Simulation summary

Task: estimate the HSE06 result for 27R-SiC.
Answer: theoretical smallest direct band-gap energy E_g,dir 4.20 eV
In the lab, SiC (cubic, F-43m) shows a smallest direct gap of 6.0 eV (300 K).

Task: estimate the HSE06 result for CuMg3O4 (I4/mmm).
Answer: theoretical smallest direct band-gap energy E_g,dir 1.86 eV